Computed values

| Crystal | Space group | Theory | Remark | Result |
|---|---|---|---|---|
| ordered Mg0.25Zn0.75S0.5Se0.5 | Pm | PET-OMat-S (machine-learned potential) | - | highest Γ-point phonon frequency of the simulation cell 338.3 cm^-1; energy of mixing ΔE_mix (reference states: Zn2SSe and Mg2SSe, both in space group Pmn21) -1.888 meV/atom |
| CrW7B8 | C2 | SevenNet-0 (machine-learned potential) | - | highest Γ-point phonon frequency of the simulation cell 550.7 cm^-1; energy of mixing ΔE_mix (reference states: CrB and WB, both in space group I41/amd) 7.658 meV/atom |
| Sr4CaCdPNBi2 | P4mm | BEEF-vdW | - | highest Γ-point phonon frequency of the simulation cell 515.3 cm^-1 |
| ordered Sn0.5Ge0.5TeS | C2 | PET-MAD-S 1.6+D3(BJ) (machine-learned potential) | - | highest Γ-point phonon frequency of the simulation cell 361.0 cm^-1; energy of mixing ΔE_mix (reference states: SnGeS4 and SnGeTe4, both in space group I-4) 11.24 meV/atom |
| BaPbCu2Te4 | Imma | MACE-MPA-0 (machine-learned potential) | - | highest Γ-point phonon frequency of the simulation cell 158.0 cm^-1 |
| ordered Sr0.75Ca0.25ZrO3 | P-42m | MACE-MPA-0+D3(BJ) (machine-learned potential) | - | highest Γ-point phonon frequency of the simulation cell 786.8 cm^-1 |
| ordered In0.25Ga0.25Al0.5P0.5As0.5 | Cm | PET-OMat-S+D3(BJ) (machine-learned potential) | - | highest Γ-point phonon frequency of the simulation cell 411.9 cm^-1 |
| TiW3O8 | P2 | CHGNet 0.3.0 (machine-learned potential) | doubtful: it relaxed to a cell whose proportions differ from the given one's by over 8% | highest Γ-point phonon frequency of the simulation cell 595.7 cm^-1 |
| KTlInTiCl6 | R3 | r²SCAN | - | highest Γ-point phonon frequency of the simulation cell 279.5 cm^-1; maximum site-projected spin moment 0.875 μ_B; energy of mixing ΔE_mix (reference states: Tl2InTiCl6 and K2InTiCl6, both in space group R-3) 0.515 meV/atom |
| SrMg3C8 | Cm | PET-OMat-S (machine-learned potential) | - | highest Γ-point phonon frequency of the simulation cell 1913 cm^-1 |
| wolframite-type InTaO4 | - | PBEsol | - | highest Γ-point phonon frequency of the simulation cell 803.9 cm^-1 |
| SrAlGa5 | P4mm | MACE-MPA-0 (machine-learned potential) | - | highest Γ-point phonon frequency of the simulation cell 282.7 cm^-1 |
| Pb6Te3Se2S | Pmm2 | LDA | - | highest Γ-point phonon frequency of the simulation cell 185.5 cm^-1 |
| Ti4Cu5Ag7 | P-43m | EAM (force field) | - | highest Γ-point phonon frequency of the simulation cell 250.2 cm^-1 |
| Ti5Cu2Ni | I4/mmm | HSE06 | - | highest Γ-point phonon frequency of the simulation cell 251.6 cm^-1 |
| Ba2SrLaRuZnO8 | Amm2 | SevenNet-0 (machine-learned potential) | - | highest Γ-point phonon frequency of the simulation cell 663.3 cm^-1 |
| La6AgAu3 | Amm2 | MACE-MPA-0 (machine-learned potential) | - | highest Γ-point phonon frequency of the simulation cell 94.54 cm^-1; energy of mixing ΔE_mix (reference states: La3Au2 and La3Ag2, both in space group I4/mmm) 0.454 meV/atom |
| Mn2Al5Cd7 | C2 | PET-OMat-S (machine-learned potential) | - | highest Γ-point phonon frequency of the simulation cell 291.1 cm^-1; Poisson's ratio ν_H in the Hill approximation 0.406; isotropic aggregate V_P 3.261 km/s; v_t (polycrystal) 1.296 km/s; Debye temperature from elastic wave velocities 163.7 K |
| zinc-blende CdTe | F-43m | SevenNet-0 (machine-learned potential) | - | highest Γ-point phonon frequency of the simulation cell 132.2 cm^-1 |
| MgCu3O4 | Cmmm | SevenNet-0 (machine-learned potential) | - | highest Γ-point phonon frequency of the simulation cell 508.4 cm^-1 |
| Ga8As5N3 | I4/mmm | PET-OMat-S (machine-learned potential) | - | highest Γ-point phonon frequency of the simulation cell 447.5 cm^-1 |
| YRhZn2Cd2 | Imm2 | SOGGA | - | highest Γ-point phonon frequency of the simulation cell 295.5 cm^-1 |
| ordered Hf0.25Zr0.75Cl2 | Cm | rVV10 | - | highest Γ-point phonon frequency of the simulation cell 323.9 cm^-1; energy of mixing ΔE_mix (reference states: ZrCl2 and HfCl2, both in space group Fmm2) -0.071 meV/atom |
| In4GaB3Sb8 | P3m1 | PET-OMAD-S (machine-learned potential) | - | highest Γ-point phonon frequency of the simulation cell 507.1 cm^-1; energy of mixing ΔE_mix (reference states: InBSb2 and InGaSb2, both in space group P3m1) 7.595 meV/atom |
| CoAg3Ti4 | C222 | MACE-MPA-0 (machine-learned potential) | - | highest Γ-point phonon frequency of the simulation cell 240.5 cm^-1 |
| CsUO3Br | P21/m | r²SCAN | - | highest Γ-point phonon frequency of the simulation cell 839.9 cm^-1 |
| ordered CsFeI0.5Br2.5 | Cm | r²SCAN | - | highest Γ-point phonon frequency of the simulation cell 246.6 cm^-1; maximum site-projected spin moment 3.473 μ_B |
| InCu5Ga2 | I4/mmm | PET-OMAD-S (machine-learned potential) | doubtful: it relaxed to a cell whose proportions differ from the given one's by over 8% | highest Γ-point phonon frequency of the simulation cell 235.9 cm^-1; energy of mixing ΔE_mix (reference states: In3Ga and Cu3Ga, both in space group Pm-3m) 92.31 meV/atom |
| MoSiGe | P3212 | PBEsol | - | highest Γ-point phonon frequency of the simulation cell 358.9 cm^-1; median of the energy distribution of optical transitions 2.424 eV; energy of mixing ΔE_mix (reference states: MoSi2 and MoGe2, both in space group P6222) 28.00 meV/atom; Hill-averaged shear modulus G_H 136.3 GPa; Hill-averaged Young's modulus 333.3 GPa; Poisson's ratio ν_H in the Hill approximation 0.222 |
| ordered Si0.75Ge0.25 | Fmm2 | PET-MAD-S 1.6 (machine-learned potential) | - | highest Γ-point phonon frequency of the simulation cell 505.3 cm^-1; ΔE_mix vs. I4/mmm Si and I4/mmm Ge 3.137 meV/atom |
| Sc4CoRu3C8 | I-42m | SevenNet-0 (machine-learned potential) | - | highest Γ-point phonon frequency of the simulation cell 1418 cm^-1; energy of mixing ΔE_mix (reference states: ScRuC2 and ScCoC2, both in space group P4/nmm) 1.644 meV/atom |
| LaCdIn2Al4 | P4/mmm | PET-OMAD-S (machine-learned potential) | - | highest Γ-point phonon frequency of the simulation cell 283.9 cm^-1 |